Simulation summary

compound, space group, case, method, remark, A_dip(⁴⁷Ti) (A∥ = A_iso + 2A_dip) [MHz]
diamond cubic silicon, Fd-3m, "substitutional titanium atom, charge -1, spin 1/2, about D2d symmetry, nucleus: Ti with 4 Si at 2.50 Å, part of the defect and with the most spin", r2SCAN on HSE06 geometries, "transition-metal guests' couplings missed their lab check; sensitive to the k-mesh; the orbital term is left out, and may be large; in a test radical the isotropic part was over 25% off the all-electron value", 6.11
monoclinic hafnium dioxide, P2_1/c, "substitutional titanium impurity at the hafnium site, charge -1, spin 1/2, about C1 symmetry, nucleus: Ti with 7 O at 2.03 to 2.32 Å, part of the defect and with the most spin", r2SCAN on HSE06 geometries, "transition-metal guests' couplings missed their lab check; the orbital term is left out, and may be large; in a test radical the isotropic part was over 25% off the all-electron value", 15.7
beta-silicon nitride, -, "substitutional titanium impurity at the silicon site, charge -2, spin 1, about Cs symmetry, nucleus: Ti with 5 N at 1.96 to 2.67 Å, part of the defect and with the most spin", DD-PBE0 on HSE06 geometries, "transition-metal guests' couplings missed their lab check; the orbital term is left out, and may be large", 4.13
rutile TiO2, P42/mnm, "Al on Ti's site next to a vacancy of O, charge 0, spin 1/2, about C1 symmetry, nucleus: Ti with 6 O at 1.99 to 2.08 Å, with the most spin", PBEsol on HSE06 geometries, "hardly checked against measurements for such a metal; the orbital term is left out, and may be large", 7.22
4H-silicon carbide, P6_3mc, "titanium interstitial, 4H polytype, charge +1, spin 3/2, about C3v symmetry, nucleus: Ti with 6 C at 2.12 to 2.34 Å and 6 Si at 2.22 to 2.47 Å, part of the defect and with the most spin", HSE06, "transition-metal guests' couplings missed their lab check; the orbital term is left out, and may be large", -0.19
monoclinic ZrO2, P21/c, "Ti on Zr's site, charge +1, spin 1/2, about C1 symmetry, nucleus: Ti with 7 O at 1.86 to 2.29 Å, part of the defect, 2.07 Å from the atom with the most spin", PBEsol on HSE06 geometries, "transition-metal guests' couplings missed their lab check; a lower, rearranged state exists; the orbital term is left out, and may be large", -0.15
ordered Hf0.5Zr0.5O2, Pc, "substitutional titanium impurity at the hafnium site, polar orthorhombic phase, Hf and Zr in alternate (001) planes, charge -2, spin 1, about C1 symmetry, nucleus: Ti with 7 O at 2.15 to 2.41 Å, part of the defect and with the most spin", DD-PBE0 on HSE06 geometries, "transition-metal guests' couplings missed their lab check; the orbital term is left out, and may be large", -1.90
wurtzite gallium(III) nitride, -, "titanium interstitial, charge +1, spin 3/2, about C3v symmetry, nucleus: Ti with 6 N at 2.18 to 2.38 Å and 6 Ga at 2.34 to 2.56 Å, part of the defect and with the most spin", PBEsol on HSE06 geometries, "transition-metal guests' couplings missed their lab check; the ground state is unsure; the orbital term is left out, and may be large", 0.28